Calculations on Ag4InBi3Sb4 [Pm] with PBEsol yield a ⟨d⟩ from the Bi site to its 15 NNs of 3.470 angstrom.